DFT results

CuAu-I ordered Ga0.5In0.5As, under biaxial strain of +1% in the (001) plane, other dimensions fixed
functional: PBEsol
E_strain: 1.987 meV atom⁻¹
⟨σ_∥⟩ (tension positive): 1.309 GPa

As2 O6 Pb1 [P-31m], in the unit cell of HgAs2O6
functional: vdW-DF
elastic modulus C33: 151.8 GPa
elastic modulus C44: 63.10 GPa
ν_VRH: 0.312
longitudinal sound velocity v_l (polycrystalline): 5.844 km/s
shear sound speed (polycrystalline): 3.053 km/s
Debye temperature (elastic): 434.9 K

Ca1 Ir1 O3 [Cmcm], (001) in-plane biaxial strain of +1%
functional: RPBE
DOS near E_F (about ±0.2 eV): 0.606 states/eV per atom
spin polarisation near the Fermi level: -8.16 %
maximum local spin moment: 0.285 Bohr magnetons

VReS2Te2 [Pm]
functional: PBE
DOS near E_F (about ±0.4 eV): 0.495 states/eV per atom

Nb2W5 [C2/m], +2% uniaxial strain along [100], other dimensions held
functional: PBE
calculated energy gap: 0.0 eV

Ca2 S3 Se1 Zn2 [P3m1]
functional: PBE
elastic modulus C13: 33.08 GPa
elastic modulus C33: 90.95 GPa
elastic modulus C44: 0.57 GPa
ν_VRH: 0.437

calcite-type AlBO3 [R-3c], -3% biaxial strain in the (0001) plane
functional: PBEsol
relative change in the (0001) interplanar spacing: 1.842 %

Ti2VC2Si [P63mc]
functional: PET-MAD-S 1.6 (machine-learned potential)
elastic modulus C44: 164.4 GPa

rutile (TiO2), [100]–[001] shear strain: +1.5%
functional: PW91
remark: doubtful
electron effective mass m*: 0.82 mₑ
observed: unstrained TiO2 (anatase, I41/amd): electron mass = 1 m_e (approximate)

ordered Sc0.5In0.5N [P4/mmm]
functional: PBE
wavenumber of the lowest-lying optical phonon at the Brillouin zone centre (negative if imaginary): 145.1 1/cm

Ba1 Ge1 O6 Zr2 [Pmm2]
functional: AM05
remark: doubtful
hole effective mass (harmonic mean over directions): 3.180 mₑ

Al6 Ga1 P7 [Cm], (010) in-plane biaxial strain of -3%
functional: PBEsol
hole effective mass (harmonic mean over directions): 0.346 mₑ
E_strain: 20.37 meV atom⁻¹
⟨σ_∥⟩ (tension positive): -5.356 GPa

Nb3CP2 [P-3m1]
functional: MACE-MPA-0 (machine-learned potential)
remark: without LO-TO splitting
highest phonon wavenumber at q = 0 (without LO–TO splitting): 530 1/cm

Ag1 Mo1 [Cmmm], (010) in-plane biaxial strain of +1.2%
functional: WC
DOS near E_F (about ±0.2 eV): 0.678 states/eV per atom
average band velocity magnitude at E_F: 5.605 10⁵ m/s

alpha-Ge
functional: PBE
Hill-averaged shear modulus G_H: 44.59 GPa
aggregate Young's modulus Y (VRH): 107.1 GPa
elastic modulus C11: 104.3 GPa
elastic modulus C12: 37.24 GPa
elastic modulus C44: 53.98 GPa
ν_VRH: 0.201
observed: shear modulus = 54.6 GPa, Young's modulus = 131.1 GPa (298 K), C11 = 124 GPa (diamond, 298 K, ultrasound), C12 = 48 GPa (diamond), C44 = 67 GPa (cubic, single crystal, 298 K, adiabatic), Poisson's ratio = 0.27 (298 K)

Al1 Ga2 N2 Sb1 [P3m1]
functional: r2SCAN+D3(BJ)
DOS near E_F (about ±0.4 eV): 0.182 states/eV per atom

Sn3Ge4Si3 [Cm], -3% biaxial strain in the (001) plane
functional: PBEsol
cell volume per atom: 24 Å³/atom

Ge1 Hf1 Si1 Zr1 [Pmmm]
functional: TPSS
remark: doubtful: it includes the strain energy of another functional's geometry
formation energy from the elements: -0.6 eV per atom

beta-GaAlO3, (001) in-plane biaxial strain of +0.75%
functional: PBEsol
remark: doubtful
relative change in the (001) interplanar spacing: -0.422 %

Ni1 Pd1 [Pm-3m]
functional: LAK
DOS near E_F (about ±0.2 eV): 0.933 states/eV per atom
average band velocity magnitude at E_F: 3.986 10⁵ m/s
spin polarisation near the Fermi level: -79.41 %
maximum local spin moment: 1.015 Bohr magnetons

Cd1 Pb1 Te2 [P3m1]
functional: LDA
wavenumber of the lowest-lying optical phonon at the Brillouin zone centre (negative if imaginary): 14.63 1/cm

N1 O3 Ti3 [R-3m]
functional: LDA
cell volume per atom: 10 Å³/atom

face-centered cubic Ti
functional: PET-MAD-S 1.6 (machine-learned potential)
longitudinal sound velocity v_l (polycrystalline): 5.019 km/s
shear sound speed (polycrystalline): 2.123 km/s
Debye temperature (elastic): 274.0 K
observed: Ti (P63/mmc): longitudinal speed of sound = 6070 m/s (298 K), transverse speed of sound = 3182 m/s (293 K); Ti (α, A3, P63/mmc): Debye temperature = 415 K

Co1 Ni2 Pt1 [P2/m]
functional: PBE
DOS near E_F (about ±0.2 eV): 1.270 states/eV per atom
average band velocity magnitude at E_F: 2.630 10⁵ m/s
spin polarisation near the Fermi level: -69.14 %
maximum local spin moment: 1.758 Bohr magnetons